| formula | space group | theory | cell volume per atom [A^3/atom] |
|---|---|---|---|
| ZrHf2B4N | R-3m, no. 166 | r²SCAN | 10.5 |